Simulation summary

hybrid DFT (HSE06) run on alpha-quartz SiO2, N interstitial, μ_tot(q = 0) = 1 μB, μ_tot(q = -1) = 0 μB finished: mass-weighted displacement ΔQ between the charge states (0/-1) = 6.45 amu^½ Å, largest displacement of an atom between the charge states (0/-1) = 0.47 Å
HISS run on zincblende Si0.5Ge0.5 [F-43m], Sb at the Si position complexed with a missing Ge atom, ordered alloy, total magnetic moment 0 μB for q = -1 and 1 μB for q = -2 (remark: it has rearranged away from the named sites; the same atoms are lower as another defect) finished: mass-weighted displacement ΔQ between the charge states (-1/-2) = 9.54 amu^½ Å, largest displacement of an atom between the charge states (-1/-2) = 0.67 Å
DFT (r2SCAN) run on wurtzite GaN [P63mc], Os on Ga's site, net spin 0 μB at charge +1 and 1 μB at charge 0 (remark: one charge would lose its carrier to a band) finished: mass-weighted displacement ΔQ between the charge states (+1/0) = 3.03 amu^½ Å, largest displacement of an atom between the charge states (+1/0) = 0.20 Å
DFT (r2SCAN) run on diamond cubic Si [Fd-3m], Al at a substitutional site complexed with Au at a substitutional site, μ_tot(q = 0) = 2 μB, μ_tot(q = -1) = 1 μB (remark: the spin is unsure) finished: mass-weighted displacement ΔQ between the charge states (0/-1) = 2.10 amu^½ Å, largest displacement of an atom between the charge states (0/-1) = 0.11 Å
hybrid DFT (HSE06) run on β-Ga2O3 [C2/m], As at the O position, O site in a shell of 3 Ga, mean radius 1.91 Å, charge states +2 and +1 with net moments of 1 μB and 0 μB respectively, the +1 state being metastable (remark: one charge is never the lowest (negative U)) finished: mass-weighted displacement ΔQ between the charge states (+2/+1) = 2.97 amu^½ Å, largest displacement of an atom between the charge states (+2/+1) = 0.16 Å
hybrid DFT (HSE06) run on monoclinic HfO2 [P21/c], Li on Hf's site, net spin 3 μB at charge +2 and 2 μB at charge +1 (remark: the same atoms are lower as another defect; the spin is unsure) finished: mass-weighted displacement ΔQ between the charge states (+2/+1) = 3.18 amu^½ Å, largest displacement of an atom between the charge states (+2/+1) = 0.14 Å
DD-r²SCAN run on 4H-SiC [P63mc], B at the Si position complexed with a missing C atom, at the h site of C and the k site of Si, spin moment 1 μB in charge state 0 and 0 μB in charge state -1 finished: mass-weighted displacement ΔQ between the charge states (0/-1) = 1.78 amu^½ Å, largest displacement of an atom between the charge states (0/-1) = 0.24 Å
hybrid DFT (HSE06) run on InGaZnO4 (indium gallium zinc oxide) [P2/m], missing O atom complexed with a missing O atom, cation-ordered cell, pair of O sites: 1 Ga + 3 In neighbours, average bond length 2.15 Å, and 1 Ga + 3 In neighbours, average bond length 2.15 Å, M = 1 μB at charge +3, M = 0 μB at charge +2 (remark: one charge is never the lowest (negative U)) finished: mass-weighted displacement ΔQ between the charge states (+3/+2) = 4.94 amu^½ Å, largest displacement of an atom between the charge states (+3/+2) = 0.21 Å
HISS run on alpha-Al2O3 [R-3c], Br at the O position, spin magnetic moments of 1 and 0 μB in charge states +2 and +1, respectively, metastable in charge state +2 (remark: one charge is never the lowest (negative U)) finished: mass-weighted displacement ΔQ between the charge states (+2/+1) = 6.09 amu^½ Å, largest displacement of an atom between the charge states (+2/+1) = 0.75 Å
hybrid DFT (HSE06) run on beta-Si3N4 [P63/m], Ag on Si's site, net spin 2 μB at charge -1 and 1 μB at charge -2 finished: mass-weighted displacement ΔQ between the charge states (-1/-2) = 1.45 amu^½ Å, largest displacement of an atom between the charge states (-1/-2) = 0.12 Å
DFT (r2SCAN) run on hexagonal La2O3 [P-3m1], Al at the La position, μ_tot(q = 0) = 0 μB, μ_tot(q = -1) = 1 μB finished: mass-weighted displacement ΔQ between the charge states (0/-1) = 2.69 amu^½ Å, largest displacement of an atom between the charge states (0/-1) = 0.14 Å
HISS run on B4 ZnO, missing Zn atom, μ_tot(q = 0) = 2 μB, μ_tot(q = -1) = 1 μB finished: mass-weighted displacement ΔQ between the charge states (0/-1) = 2.73 amu^½ Å, largest displacement of an atom between the charge states (0/-1) = 0.18 Å
hybrid DFT (HSE06) run on V_O near the orthorhombic Hf0.5Zr0.5O2(100)/amorphous SiO2 interface, 0.3 Å into the orthorhombic Hf0.5Zr0.5O2 from interface 2, at a site bonded to 1 Hf + 1 Si + 1 Zr (remark: one site in one model; the defect moves or rebonds away from this site; this method missed its lab check; includes rebonding) finished: mass-weighted displacement ΔQ between the charge states (+2/0) = 13.6 amu^½ Å
hybrid DFT (HSE06) run on vacant O site near the interface of SiO2 on Si3N4, d = 5.1 Å from interface 1 into a-SiO2, local coordination 2 × Si (remark: one site in one model; a metastable level; includes a wider rearrangement of the stack; not converged with the cell's size; this method missed its lab check; includes rebonding) finished: mass-weighted displacement ΔQ between the charge states (+2/+1) = 7.0 amu^½ Å
hybrid DFT (HSE06) run on interstitial-type Hf defect near the interface of a monoclinic HfO2(001) layer on non-crystalline SiO2, 1.1 Å from interface 2 in a-SiO2, bonded to 5 O for q = +4 and to 6 O for q = -2 (remark: one site in one model; a metastable level; includes a wider rearrangement of the stack; the defect moves or rebonds away from this site; not converged with the cell's size; this method missed its lab check; includes rebonding) finished: mass-weighted displacement ΔQ between the charge states (+4/+3) = 16.6 amu^½ Å
hybrid DFT (HSE06) run on c-In2O3, Ni at the In position, indium site having 6 oxygen neighbours, mean distance 2.18 Å, excess of spin-up over spin-down worth 0 μB at charge +1 and 1 μB at charge 0 finished: mass-weighted displacement ΔQ between the charge states (+1/0) = 2.25 amu^½ Å, largest displacement of an atom between the charge states (+1/0) = 0.26 Å